Simulation summary

1. La3BN3 (space group P4/mmm): r2SCAN second-order elastic constant C11 164 GPa, second-order elastic constant C12 102 GPa, second-order elastic constant C13 53.8 GPa, second-order elastic constant C33 339 GPa, second-order elastic constant C44 48.0 GPa, second-order elastic constant C66 85.0 GPa
2. C11H18CdO10 (space group P-1): r²SCAN+rVV10 second-order elastic constant C11 28.0 GPa, second-order elastic constant C12 19.3 GPa, second-order elastic constant C13 24.2 GPa, second-order elastic constant C22 38.6 GPa, second-order elastic constant C23 18.6 GPa, second-order elastic constant C33 51.2 GPa
3. rubidium potassium vanadium chloride Rb3KVCl6 (space group R-3c): r²SCAN+U+rVV10 electron effective mass 11.00 m_e
4. strontium cobalt arsenide SrCo4As12 (space group Im-3): r2SCAN m(Co) 0.54 μ_B
5. Ag6SnF12 (space group R-3): r2SCAN m(Ag) 0.22 μ_B
6. Ba3Fe2ScO9 (space group P-3m1): r²SCAN+U μ_0M_s 0.43 T, degree of spin polarisation at the Fermi energy 31 %
7. sodalite-type C4A3: r2SCAN electron effective mass 0.48 m_e
8. Hg2TeSe (space group I-42d): r²SCAN+rVV10 real dielectric function ε1(633 nm) 12, ε2 at 633 nm 11
9. yttrium palladium germanide YPdGe (space group Imm2): r2SCAN computed bandgap 0.0 eV
10. Mg3Al7Si4O22 (space group Amm2): HSE06 magnitude of the largest O magnetic moment within atomic spheres 0.81 μ_B
11. RuO(SO4) (space group C2/c): r²SCAN shifted to the HSE06 gap refractive index for 589 nm light polarised parallel to the b-axis 2.05, n(589 nm) for E ⊥ bc 2.12, c-axis refractive index at 589 nm 6.70
12. yttrium rhodium arsenide Y4Rh7As6 (space group Im-3m): r2SCAN Bader volume averaged over Y sites 13.8 Å3, Bader volume averaged over Rh sites 17.7 Å3, Bader volume averaged over As sites 18.9 Å3
13. ScZr5 intermetallic (space group Amm2): r2SCAN Bader volume averaged over Sc sites 14.2 Å3, Bader volume averaged over Zr sites 25.4 Å3
14. thallium mercury telluride Tl2Hg3Te4 (space group C2/c): r²SCAN+rVV10 electron effective mass 0.15 m_e
15. La8SiSe4S3 (space group R-3m): r²SCAN+rVV10 reflectance (λ = 450 nm) 20 %, reflectance (λ = 550 nm) 21 %, reflectance (λ = 633 nm) 25 %, reflectance (λ = 650 nm) 27 %
16. yttrium gold indium germanide Y3AuIn3Ge2 (space group P-62m): r2SCAN bare conduction-electron plasma energy Ep 3.43 eV, minimum Drude plasma frequency over polarization directions 2.97 eV, first (lowest) plasmon energy 13.53 eV, solar absorptance of an opaque sample 43 %, luminous transmittance T_lum for a 10 nm thin film 18 %, width of the photon-energy range with hyperbolic dispersion 0.00 eV
17. SiB3 (space group Imma): r2SCAN Si 3p electron count per atom (filled states) 2.5, occupied Si 3p band centre relative to the VBM -3.15 eV, B 2p electron count per atom (filled states) 2.4, occupied B 2p band centre relative to the VBM -4.50 eV
18. Ti6AgBi2 intermetallic (space group P-62m): r2SCAN magnetization M 0.0 μB per atom
19. CuAg2Ga8 intermetallic (space group Immm): r2SCAN (remark: metallic, and in good metals electrons carry most of the heat) K/μ 3.80, longitudinal elastic wave velocity (vl) 3.55 km s⁻¹, transverse elastic wave velocity vt 1.57 km s⁻¹, average sound velocity 1.77 km s⁻¹, Debye temperature TD 202 K, κ_min 0.55 W/m-K
20. BaRh3GeB (space group Cmcm): r2SCAN heat of formation -0.5 eV/atom
21. Ni2Ir intermetallic (space group Immm): r2SCAN bulk modulus B 251 GPa
22. MnNiRhSn intermetallic (space group F-43m): r2SCAN real dielectric function ε1(633 nm) 1.9, ε2 at 633 nm 13
23. Na3Mn3CrS8 (space group R-3m): r2SCAN density of states at the Fermi energy 0.31 per eV per atom
24. Sc2Mg2Au3 (space group R-3m): r2SCAN spectral position of the reflectivity minimum 530 nm, reflectance at the local minimum of the reflection spectrum 53 %
25. hafnium iron aluminum boride Hf2Fe5AlB2 (space group P4/mbm): r2SCAN heat of formation -0.3 eV/atom
26. Fe4Al3 intermetallic (space group I4/mmm): r2SCAN CIE L* 77, a* (CIELAB colour) 3, CIELAB yellow-blue coordinate b* -1, C* 3
27. lithium cerium plutonium fluoride Li2CePuF8 (space group I-4): r²SCAN+U volume per atom 13 Å3/atom
28. La8PTe4S3 (space group R-3m): r²SCAN+rVV10 G 38.0 GPa, Young's modulus 96.5 GPa, Poisson's ratio ν 0.27, density 6.13 g/cc, incompressibility K 70.0 GPa, A^U 1.8
29. uranium plutonium phosphide UPu5P6 (space group C2/m): r2SCAN Bader volume averaged over U sites 21.0 Å3, Bader volume averaged over Pu sites 20.9 Å3, Bader volume averaged over P sites 26.3 Å3
30. Li2In2Te3Se (space group C2): r²SCAN+rVV10 electron effective mass mn* (density of states) 0.25 m_e, effective density of states for electrons at T = 300 K 3.1e+18 cm⁻³, energy separation to the next conduction band 0.79 eV, effective mass of holes 0.56 m_e, hole density-of-states effective mass 0.96 m_e, effective density of states for holes at T = 300 K 2.4e+19 cm⁻³
31. GaCrRuO6 (space group P42nm): HSE06 magnitude of the largest Cr magnetic moment within atomic spheres 1.74 μ_B, magnitude of the largest Ru magnetic moment within atomic spheres 1.60 μ_B, magnitude of the largest O magnetic moment within atomic spheres 0.13 μ_B
32. Y2PdPt3Al4 (space group P-4m2): r2SCAN (remark: metallic, and in good metals electrons carry most of the heat) K/μ 6.27, longitudinal elastic wave velocity (vl) 4.22 km s⁻¹, transverse elastic wave velocity vt 1.53 km s⁻¹, average sound velocity 1.74 km s⁻¹, Debye temperature TD 197 K, κ_min 0.58 W/m-K